First-principles data

At the r2SCAN level, a neutral Ag-on-Ca antisite in CaAg2Si2 (I4/mmm) (25-atom cell) shows an average outward displacement of the defect's nearest neighbors of 0.003 angstrom and a largest displacement magnitude among host-lattice atoms of 0.061 angstrom.
At the r2SCAN level, a neutral Hf monovacancy (site 2 of 3) in C5Hf6 (R-3m, No. 166) (33-atom cell) shows an average outward displacement of the defect's nearest neighbors of 0.126 angstrom and a largest displacement magnitude among host-lattice atoms of 0.740 angstrom.
According to PBEsol, a neutral O vacancy (site 7 of 8) in SiO2 (P1) (24-atom cell) has an average outward displacement of the defect's nearest neighbors of -0.278 angstrom and a largest displacement magnitude among host-lattice atoms of 0.311 angstrom.
At the r2SCAN+rVV10 level, a neutral Te monovacancy (site 5 of 7) in Ge2SSb4Te7 (Cm, No. 8) (42-atom cell) shows an average outward displacement of the defect's nearest neighbors of -0.157 angstrom and a largest displacement magnitude among host-lattice atoms of 1.311 angstrom.
According to r2SCAN, a neutral La antisite on the Pd site (9-fold site) in LaPdTl (P31m, No. 157) (27-atom cell) has an average outward displacement of the defect's nearest neighbors of 0.135 angstrom and a largest displacement magnitude among host-lattice atoms of 0.277 angstrom.
According to r2SCAN, a neutral Zr antisite on the Hf site (site 1 of 2) in Al4C6Hf2Zr (R3m, No. 160) (52-atom cell) has an average outward displacement of the defect's nearest neighbors of 0.014 angstrom and a largest displacement magnitude among host-lattice atoms of 0.014 angstrom.
At the r2SCAN level, a neutral Ir-on-Au antisite in ScIrAu2 (P4/mmm) (32-atom cell) shows an average outward displacement of the defect's nearest neighbors of -0.036 angstrom and a largest displacement magnitude among host-lattice atoms of 0.083 angstrom.
According to r2SCAN, a neutral Ti vacancy in TiPdZn2 (F-43m) (32-atom cell) has an average outward displacement of the defect's nearest neighbors of -0.341 angstrom and a largest displacement magnitude among host-lattice atoms of 0.726 angstrom.
According to r2SCAN, a neutral Bi monovacancy in BiNaO6Sc2 (R3, No. 146) (40-atom cell) has an average outward displacement of the defect's nearest neighbors of 0.211 angstrom and a largest displacement magnitude among host-lattice atoms of 0.358 angstrom.
At the r2SCAN level, a neutral Se-on-Ir antisite in La8Ir3Te4Se (R-3m) (32-atom cell) shows an average outward displacement of the defect's nearest neighbors of 0.140 angstrom and a largest displacement magnitude among host-lattice atoms of 0.228 angstrom.
According to r2SCAN, a neutral Al-on-Ti antisite (next to 10 Al and 2 Ti) in Ti3Al7 (P-1) (30-atom cell) has an average outward displacement of the defect's nearest neighbors of 0.000 angstrom and a largest displacement magnitude among host-lattice atoms of 0.096 angstrom.
According to r2SCAN, a neutral Os antisite on the Hf site in HfOsP (P31m, No. 157) (27-atom cell) has an average outward displacement of the defect's nearest neighbors of -0.037 angstrom and a largest displacement magnitude among host-lattice atoms of 0.196 angstrom.
According to r2SCAN, a neutral Ba monovacancy (4-fold site) in Ba5P2Sb (Fmmm, No. 69) (32-atom cell) has an average outward displacement of the defect's nearest neighbors of 0.155 angstrom and a largest displacement magnitude among host-lattice atoms of 0.264 angstrom.
According to r2SCAN, a neutral In antisite on the Hf site in Hf6InN (R-3, No. 148) (32-atom cell) has an average outward displacement of the defect's nearest neighbors of 0.071 angstrom and a largest displacement magnitude among host-lattice atoms of 0.117 angstrom.
At the r2SCAN level, a neutral Cu vacancy in CaAuCu4 (F-43m) (24-atom cell) shows an average outward displacement of the defect's nearest neighbors of 0.033 angstrom and a largest displacement magnitude among host-lattice atoms of 0.123 angstrom.
At the r2SCAN level, a neutral W antisite on the Ti site (6-fold site) in C3Ti2W2 (R3m, No. 160) (28-atom cell) shows an average outward displacement of the defect's nearest neighbors of -0.011 angstrom and a largest displacement magnitude among host-lattice atoms of 0.047 angstrom.
At the r2SCAN level, a neutral Pt monovacancy (site 1 of 4) in CrPt9Sc2 (P4/mmm, No. 123) (24-atom cell) shows an average outward displacement of the defect's nearest neighbors of -0.045 angstrom and a largest displacement magnitude among host-lattice atoms of 0.074 angstrom.
At the HSE06 level, a neutral Se monovacancy (next to 1 Mg and 3 Zn) in MgSe5Zn4 (I-4, No. 82) (30-atom cell) shows an average outward displacement of the defect's nearest neighbors of -0.233 angstrom and a largest displacement magnitude among host-lattice atoms of 0.679 angstrom.
According to r2SCAN, a neutral Zn-on-Co antisite (next to 4 Co and 6 Zn) in CaCo5Zn7 (C2) (26-atom cell) has an average outward displacement of the defect's nearest neighbors of 0.033 angstrom and a largest displacement magnitude among host-lattice atoms of 0.086 angstrom.
At the PBEsol level, a neutral Mn vacancy (site 1 of 4) in TiTa3Mn8 (P3m1) (36-atom cell) shows an average outward displacement of the defect's nearest neighbors of -0.077 angstrom and a largest displacement magnitude among host-lattice atoms of 0.082 angstrom.
According to r2SCAN, a neutral Sc antisite on the Tl site (site 2 of 2) in I6RbScTl2 (R3, No. 146) (30-atom cell) has an average outward displacement of the defect's nearest neighbors of -0.478 angstrom and a largest displacement magnitude among host-lattice atoms of 0.800 angstrom.
According to r2SCAN, a neutral Si monovacancy (site 1 of 3) in CSi9 (I-4, No. 82) (30-atom cell) has an average outward displacement of the defect's nearest neighbors of -0.342 angstrom and a largest displacement magnitude among host-lattice atoms of 0.414 angstrom.
At the r2SCAN level, a neutral Ba antisite on the Mg site in BaGa3Mg (I-4m2, No. 119) (25-atom cell) shows an average outward displacement of the defect's nearest neighbors of 0.298 angstrom and a largest displacement magnitude among host-lattice atoms of 0.307 angstrom.
At the r2SCAN+rVV10 level, a neutral Zr antisite on the Pt site (next to 3 Se and 3 Te) in PtSe2Te2Zr (P3m1, No. 156) (36-atom cell) shows an average outward displacement of the defect's nearest neighbors of 0.163 angstrom and a largest displacement magnitude among host-lattice atoms of 0.262 angstrom.